When CaPt2Au4 in I4/mmm is calculated with DFT-r2SCAN, the V/N is 18.5 Å³/atom.

When Ba3SeO6 in R-3 is calculated with r2SCAN+rVV10, the V/N is 15.7 Å³/atom.